Calculated properties

Compound & Symmetry & Functional & Result \\
\hline
wadeite-type Tl$_{2}$TiSi$_{3}$O$_{9}$ & - & r2SCAN meta-GGA & Tl 6s electron count per atom (filled states) 1.9; normalized first moment of the occupied Tl 6s projected density of states about the VBM -2.66 eV; Tl 6p electron count per atom (filled states) 0.5; normalized first moment of the occupied Tl 6p projected density of states about the VBM -3.07 eV; Ti 3d electron count per atom (filled states) 1.9; normalized first moment of the occupied Ti 3d projected density of states about the VBM -3.67 eV \\
LaRh2P2 & P4/nmm & r2SCAN meta-GGA & La 5d electron count per atom (filled states) 2.3; occupied La 5d band centre relative to E$_{F}$ -3.10 eV; La 4f electron count per atom (filled states) 0.2; occupied La 4f band centre relative to E$_{F}$ -2.18 eV; Rh 4d electron count per atom (filled states) 8.3; occupied Rh 4d band centre relative to E$_{F}$ -3.26 eV \\
Ni$_{2}$InGeO$_{6}$ & P1 & r2SCAN+U & Ge 4s electron count per atom (filled states) 0.6; normalized first moment of the occupied Ge 4s projected density of states about the VBM -7.88 eV; Ge 4p electron count per atom (filled states) 0.9; normalized first moment of the occupied Ge 4p projected density of states about the VBM -4.99 eV; O 2p electron count per atom (filled states) 5.0; normalized first moment of the occupied O 2p projected density of states about the VBM -3.24 eV \\
Sc$_{5}$Co$_{2}$Ir & I4/mcm & r2SCAN meta-GGA & Sc 3d electron count per atom (filled states) 1.8; occupied Sc 3d band centre relative to E$_{F}$ -1.88 eV; Co 3d electron count per atom (filled states) 8.0; occupied Co 3d band centre relative to E$_{F}$ -1.89 eV; Ir 5d electron count per atom (filled states) 8.2; occupied Ir 5d band centre relative to E$_{F}$ -2.89 eV \\
Y$_{8}$CAs$_{3}$Se$_{4}$ & R$\bar{3}$m & r2SCAN meta-GGA & Y 4d electron count per atom (filled states) 2.0; C 2p electron count per atom (filled states) 3.4; occupied C 2p band centre relative to E$_{F}$ -2.27 eV; As 4s electron count per atom (filled states) 1.5; occupied As 4s band centre relative to E$_{F}$ -11.40 eV; As 4p electron count per atom (filled states) 3.9 \\
Ge$_{3}$As$_{2}$Te$_{6}$ & R$\bar{3}$m & r2SCAN+rVV10 & Ge 4s electron count per atom (filled states) 1.9; normalized first moment of the occupied Ge 4s projected density of states about the VBM -7.57 eV; Ge 4p electron count per atom (filled states) 2.2; normalized first moment of the occupied Ge 4p projected density of states about the VBM -4.12 eV; As 4s electron count per atom (filled states) 1.9; normalized first moment of the occupied As 4s projected density of states about the VBM -11.05 eV \\
Ti$_{6}$CuSe$_{2}$ & P$\bar{6}$2m & r2SCAN meta-GGA & Ti 3d electron count per atom (filled states) 3.1; occupied Ti 3d band centre relative to E$_{F}$ -1.60 eV; Cu 3d electron count per atom (filled states) 9.5; occupied Cu 3d band centre relative to E$_{F}$ -4.13 eV; Se 4p electron count per atom (filled states) 4.5; occupied Se 4p band centre relative to E$_{F}$ -5.93 eV \\
Nb$_{13}$Pd$_{3}$ & Amm2 & r2SCAN meta-GGA & Nb 4d electron count per atom (filled states) 4.2; occupied Nb 4d band centre relative to E$_{F}$ -1.96 eV; Pd 4d electron count per atom (filled states) 9.1; occupied Pd 4d band centre relative to E$_{F}$ -3.76 eV \\
Ge(SO$_{4}$)$_{2}$·2H$_{2}$O & P2$_{1}$/c & r2SCAN+rVV10 & S 3p electron count per atom (filled states) 1.3; normalized first moment of the occupied S 3p projected density of states about the VBM -6.12 eV; O 2p electron count per atom (filled states) 4.9; normalized first moment of the occupied O 2p projected density of states about the VBM -3.21 eV \\
K$_{2}$Zn(H$_{2}$P$_{2}$O$_{7}$)$_{2}$·2H$_{2}$O & P$\bar{1}$ & r2SCAN meta-GGA & K 3p electron count per atom (filled states) 6.0; normalized first moment of the occupied K 3p projected density of states about the VBM -10.80 eV; Zn 3d electron count per atom (filled states) 10; normalized first moment of the occupied Zn 3d projected density of states about the VBM -3.05 eV; H 1s electron count per atom (filled states) 0.4; normalized first moment of the occupied H 1s projected density of states about the VBM -6.89 eV \\
Ca$_{2}$AgGaN & P2$_{1}$/m & r2SCAN meta-GGA & Ag 4d electron count per atom (filled states) 9.9; occupied Ag 4d band centre relative to E$_{F}$ -4.83 eV; Ga 4s electron count per atom (filled states) 1.2; occupied Ga 4s band centre relative to E$_{F}$ -6.13 eV; Ga 4p electron count per atom (filled states) 2.0; occupied Ga 4p band centre relative to E$_{F}$ -3.33 eV \\
BaIrSb2 & Cmcm & r2SCAN+rVV10 & Ba 5p electron count per atom (filled states) 6.0; occupied Ba 5p band centre relative to E$_{F}$ -13.60 eV; Ir 5d electron count per atom (filled states) 8.3; occupied Ir 5d band centre relative to E$_{F}$ -2.78 eV; Sb 5s electron count per atom (filled states) 1.7; occupied Sb 5s band centre relative to E$_{F}$ -9.73 eV \\
WTeO$_{6}$ & R$\bar{3}$ & r2SCAN meta-GGA & W 5d electron count per atom (filled states) 3.0; normalized first moment of the occupied W 5d projected density of states about the VBM -4.36 eV; Te 5s electron count per atom (filled states) 0.6; normalized first moment of the occupied Te 5s projected density of states about the VBM -9.97 eV; Te 5p electron count per atom (filled states) 1.1; normalized first moment of the occupied Te 5p projected density of states about the VBM -6.00 eV \\
Mg$_{4}$In$_{5}$Sn & P4/mmm & r2SCAN meta-GGA & In 5s electron count per atom (filled states) 1.4; occupied In 5s band centre relative to E$_{F}$ -5.25 eV; In 5p electron count per atom (filled states) 2.5; occupied In 5p band centre relative to E$_{F}$ -3.13 eV; Sn 5s electron count per atom (filled states) 1.7; occupied Sn 5s band centre relative to E$_{F}$ -6.35 eV \\
KZnPO$_{4}$ (potassium zinc phosphate) & Pna2$_{1}$ & r2SCAN meta-GGA & K 3p electron count per atom (filled states) 6.0; normalized first moment of the occupied K 3p projected density of states about the VBM -11.18 eV; Zn 3d electron count per atom (filled states) 9.9; normalized first moment of the occupied Zn 3d projected density of states about the VBM -3.85 eV; P 3p electron count per atom (filled states) 1.1; normalized first moment of the occupied P 3p projected density of states about the VBM -4.79 eV \\
Na3Mn2Se4 & C2/c & r2SCAN+rVV10 & Mn 3d electron count per atom (filled states) 5.4; normalized first moment of the occupied Mn 3d projected density of states about the VBM -2.60 eV; Se 4p electron count per atom (filled states) 5.0; normalized first moment of the occupied Se 4p projected density of states about the VBM -2.16 eV \\
Cs$_{2}$SnF$_{6}$ (cesium hexafluorostannate) & P$\bar{3}$m1 & r2SCAN meta-GGA & Cs 5p electron count per atom (filled states) 5.9; normalized first moment of the occupied Cs 5p projected density of states about the VBM -3.76 eV; Sn 5s electron count per atom (filled states) 0.5; normalized first moment of the occupied Sn 5s projected density of states about the VBM -4.79 eV; Sn 5p electron count per atom (filled states) 0.7; normalized first moment of the occupied Sn 5p projected density of states about the VBM -2.41 eV \\
Sr2ZnSnS5 & Cmc21 & r2SCAN meta-GGA & Zn 3d electron count per atom (filled states) 10; normalized first moment of the occupied Zn 3d projected density of states about the VBM -5.98 eV; Sn 5s electron count per atom (filled states) 1.2; normalized first moment of the occupied Sn 5s projected density of states about the VBM -7.83 eV; Sn 5p electron count per atom (filled states) 2.0; S 3p electron count per atom (filled states) 5.1 \\
Ca2PdCu4As3 & P-4m2 & r2SCAN meta-GGA & Pd 4d electron count per atom (filled states) 9.5; occupied Pd 4d band centre relative to E$_{F}$ -2.84 eV; Cu 3d electron count per atom (filled states) 9.8; occupied Cu 3d band centre relative to E$_{F}$ -3.15 eV; As 4s electron count per atom (filled states) 1.7; occupied As 4s band centre relative to E$_{F}$ -11.52 eV \\
Sr$_{3}$AuIn & C2/m & r2SCAN meta-GGA & Au 5d electron count per atom (filled states) 9.9; occupied Au 5d band centre relative to E$_{F}$ -4.67 eV; In 5s electron count per atom (filled states) 1.6; occupied In 5s band centre relative to E$_{F}$ -5.15 eV; In 5p electron count per atom (filled states) 3.1; occupied In 5p band centre relative to E$_{F}$ -1.10 eV \\
BiCu$_{2}$O$_{4}$ & Fddd & r2SCAN+U & O 2p electron count per atom (filled states) 5.0; occupied O 2p band centre relative to E$_{F}$ -3.44 eV \\
TaNbWMn & F$\bar{4}$3m & r2SCAN meta-GGA & Mn 3d electron count per atom (filled states) 5.8; occupied Mn 3d band centre relative to E$_{F}$ -1.67 eV \\
Rb$_{5}$TlF$_{6}$ & C2/m & r2SCAN meta-GGA & F 2p electron count per atom (filled states) 5.8; normalized first moment of the occupied F 2p projected density of states about the VBM -1.58 eV \\
FePdPtZn & I$\bar{4}$m2 & r2SCAN meta-GGA & Fe 3d electron count per atom (filled states) 6.5; occupied Fe 3d band centre relative to E$_{F}$ -4.00 eV; Pd 4d electron count per atom (filled states) 9.4; occupied Pd 4d band centre relative to E$_{F}$ -3.68 eV; Pt 5d electron count per atom (filled states) 9.2; occupied Pt 5d band centre relative to E$_{F}$ -3.85 eV \\